low-density amorphous InGaZnO$_{4}$ (4.75 g/cm³), Ga atom (bonded to 4 O; 3.60 Å from the defect) at an O vacancy holding one H (charge -1; as H on metal; the missing O was bonded to 2 In and 1 Zn; nearest metals In at 2.1 Å, In at 2.1 Å, Zn at 2.2 Å, Zn at 2.7 Å and Zn at 3.6 Å); LAK on r²SCAN geometries (remark: such values missed their lab check; a learned potential made the glass; metals trap two of the electrons, and in HSE06 such forms are almost never as stable as charge +1); ⁷¹Ga C_Q 21.6 MHz